Simulation summary

Mg<sub>4</sub>RhNi (#97) by HSE06 (remark: doubtful: it includes the strain energy of another functional's geometry) => energy of formation -0.3 eV/atom
TiPtSi<sub>2</sub> (#31) by r2SCAN+SOC (remark: doubtful: it includes the strain energy of another functional's geometry) => energy of formation -0.6 eV/atom
Mn<sub>4</sub>Co<sub>3</sub>Ni (#123) by r2SCAN+rVV10 (remark: doubtful: it includes the strain energy of another functional's geometry) => energy of formation -0.2 eV/atom
Y<sub>4</sub>Ni<sub>3</sub>PdSi<sub>2</sub> (#8) by r²SCAN => energy of formation -0.7 eV/atom
Pd<sub>8</sub>SnAs<sub>2</sub> (#2) by PET-MAD-S 1.6 (machine-learned potential) => energy of formation -0.4 eV/atom
CaY<sub>6</sub>Se<sub>8</sub> (#225) by r²SCAN => energy of formation -2.2 eV/atom
6H-BaRuO3 (P63/mmc) by BEEF-vdW (remark: doubtful: it includes the strain energy of another functional's geometry) => energy of formation -1.9 eV/atom
CdSn<sub>2</sub>S<sub>3</sub> (#44) by LDA (remark: doubtful) => energy of formation -0.6 eV/atom